Simulation summary

GGA-PBE gives ordered Hf0.5Zr0.25Ti0.25O2 (I-4, #82) (remark: doubtful: it includes the strain energy of another functional's geometry) an energy of mixing from HfZrO4 and HfTiO4 in the I41/a structure of 0.978 meV/atom.